Computed values

According to HSE06 on r2SCAN geometries, an O atom (neighbours Ga at 1.86 Å (which has 4 O), Ga at 1.87 Å (3 O), Ga at 1.95 Å (5 O); 2.95 Å from the defect) at an O vacancy (charge +1; the missing O was bonded to 3 Ga; nearest metals Ga at 1.7 Å, Ga at 2.5 Å, Ga at 2.6 Å, Ga at 3.6 Å and Ga at 3.6 Å) in amorphous Ga2O3 (remark: not checked against measurements; a learned potential made the glass; this form is never the stable one in HSE06) has a ¹⁷O Fermi contact term of -75.8 MHz, a principal ¹⁷O hyperfine coupling constant of smallest magnitude of -67.1 MHz, a principal ¹⁷O hyperfine coupling constant of intermediate magnitude of -67.3 MHz and a largest-magnitude ¹⁷O A-tensor principal component of -92.9 MHz.

According to LAK on r2SCAN geometries, an O atom (neighbours Ga at 1.85 Å (which has 4 O), Ga at 1.85 Å (3 O), In at 2.14 Å (5 O); 2.66 Å from the defect) at an O vacancy (charge +1; the missing O was bonded to 1 In, 1 Ga and 1 Zn; nearest metals Zn at 1.9 Å, Ga at 2.0 Å, In at 2.6 Å, Ga at 2.6 Å and In at 2.9 Å) in InGaZnO$_4$ with an amorphous structure (remark: not checked against measurements; a learned potential made the glass; it may ionize in a larger cell; this form is never the stable one in HSE06) has a ¹⁷O Fermi contact term of -55.5 MHz, a principal ¹⁷O hyperfine coupling constant of smallest magnitude of -45.5 MHz, a principal ¹⁷O hyperfine coupling constant of intermediate magnitude of -45.9 MHz and a largest-magnitude ¹⁷O A-tensor principal component of -75.2 MHz.